DFT results

Si: the Si(001) surface with 1 Cl, 3 Ge and 2 Si added, structure b270d0
functional: PBEsol
net change in energy since the start: -0.19 eV